Simulation summary

At the r²SCAN level, the (010) surface of NaNbO3 [Pmc21] shows a surface energy of 0.91 J/m². At the r²SCAN level, K7Mg7H8F13 [No. 115] shows a net moment of 0.00 μB per atom. At the r2SCAN with the coupling to phonons level, Y4RhAl12 [No. 229] shows a Sommerfeld coefficient γ in r2SCAN, with any correction for spin-orbit coupling of 11.26 mJ/(mol K²). At the HSE06+D3 level, P4Se5 [No. 33] shows a calculated band gap of 2.23 eV. According to r2SCAN+rVV10, Cu7Ni2Te12 [No. 6] has a density of 6.92 g/cm³, an energy above competing phases of 31 meV/atom, a cohesive energy of 3.36 eV/atom and a states at Fermi level of 0.34 per eV per atom. At the HSE06 level, Al2TiO5 [No. 2] shows a net moment of 0.00 μB per atom. According to r²SCAN, Al5GeO2N5 [No. 186] has an energy of formation of -1.68 eV per atom. At the HSE06 level, Cr4TiMoN6 [No. 59] shows a calculated band gap of 0.00 eV.